Computed values

Compound & Symmetry & Case & Theory & Remark & Result \\
\hline
Sr2ZnAl6 & C2/m & - & PET-MAD-S 1.6 (machine-learned potential) & - & Hill-averaged shear modulus G_H 22.84 GPa; aggregate Young's modulus Y (VRH) 59.55 GPa; Poisson's ratio (Voigt–Reuss–Hill average) 0.304; longitudinal sound speed in the polycrystalline material 4.862 km s⁻¹; transverse acoustic velocity v_T in polycrystalline form 2.581 km s⁻¹; θ_D^el 308.0 K \\
ScAsS & P4/nmm & - & PET-OMat-S (machine-learned potential) & - & elastic modulus C44 37.29 GPa; Poisson's ratio (Voigt–Reuss–Hill average) 0.255; longitudinal sound speed in the polycrystalline material 5.893 km s⁻¹; transverse acoustic velocity v_T in polycrystalline form 3.379 km s⁻¹; θ_D^el 423.7 K \\
TiRuTe & F-43m & - & HSE06 hybrid DFT & - & average volume per atom 18.5 Å3/atom \\
KMgPCl6 & P312 & (10-10) biaxial strain, ε_∥ = +3.6%, ε_⊥ = 0 & DFT-LDA & - & strain energy 9.220 meV per atom; direction-averaged in-plane stress σ_ip (positive for tension) 1.460 GPa \\
Y2AgCu & P4/mmm & - & DFT (PBEsol) & - & resistivity ρ at 300 K 19.2 μΩ·cm \\
Zr2CuAs4 & P-4m2 & ε_biax = -1.5% in the (001) plane & DFT (PBEsol) & - & D(E) averaged from about 0.2 eV below to about 0.2 eV above E_F 0.250 states/eV per atom; strain energy 4.576 meV per atom; direction-averaged in-plane stress σ_ip (positive for tension) -2.664 GPa \\
CdHg5S2Se4 & P1 & - & Stillinger-Weber (force field) & - & Hill-averaged shear modulus G_H 22.47 GPa; aggregate Young's modulus Y (VRH) 59.51 GPa; ω_max(Γ) of the simulation cell 344.5 cm^-1; excess enthalpy over a mechanical mixture of Cc Cd3SSe2 and Cc Hg3SSe2 0.935 meV per atom; Poisson's ratio (Voigt–Reuss–Hill average) 0.324; longitudinal sound speed in the polycrystalline material 3.357 km s⁻¹ \\
In3Ga3As2Sb4 & Pmm2 & - & DFT (PBEsol) & - & average volume per atom 29.4 Å3/atom \\
Al4N3As & Pmm2 & - & PET-MAD-S 1.6 (machine-learned potential) & - & average volume per atom 12.7 Å3/atom \\
HfSeH2 & R3m & - & DFT (PBEsol) & - & average volume per atom 11.6 Å3/atom \\
IrRhZnAl & F-43m & - & AM05 & - & average volume per atom 13.2 Å3/atom \\
InGa2Sn & Fm-3m & - & MS-PBEl & - & average v_F 13.22 10⁵ m/s \\
BaRh2As & R-3m & - & r2SCAN meta-GGA & doubtful & ρλ along the c-axis 49.77 10⁻¹⁶ Ω m² \\
Ti4CoPd & Cmmm & - & HSE06 hybrid DFT & - & D(E) averaged from about 0.2 eV below to about 0.2 eV above E_F 0.478 states/eV per atom; Hill-averaged shear modulus G_H 69.63 GPa; aggregate Young's modulus Y (VRH) 182.7 GPa; Poisson's ratio (Voigt–Reuss–Hill average) 0.312; longitudinal sound speed in the polycrystalline material 6.215 km s⁻¹; transverse acoustic velocity v_T in polycrystalline form 3.249 km s⁻¹ \\
Mg4LaY & F-43m & - & WC & - & D(E) averaged from about 0.2 eV below to about 0.2 eV above E_F 1.069 states/eV per atom \\
Mo4Cr & P-1 & - & PBEsol+DMFT & - & largest paramagnetic-state d-shell local moment at long times 0.250 μ_B; maximum instantaneous local moment of a d shell 1.978 μ_B; quasiparticle mass enhancement factor m*/m_b 1.174 \\